At the r²SCAN+rVV10 level, an MFM capacitor at V = 0 (film: Pca21 Hf0.5Zr0.5O2 (001), both electrodes: Mo (110)) (8 cation planes thick, ordered alloy, at -2% biaxial strain, bcc Mo strained to fit the film, abrupt single-domain model, polarization counted from cubic fluorite, at the interface that the polarization points toward) (remark: not checked against measurements) shows an O(film)–Mo(electrode) contacts per unit interface area of 9.2 per nm², a d_min(O_film–Mo_electrode) of 2.06 Å, a mean separation of film O and electrode Mo atoms in contact across the interface of 2.12 Å, a Zr(film)–Mo(electrode) contacts per unit interface area of 15.8 per nm², a d_min(Zr_film–Mo_electrode) of 2.84 Å and a mean separation of film Zr and electrode Mo atoms in contact across the interface of 3.26 Å.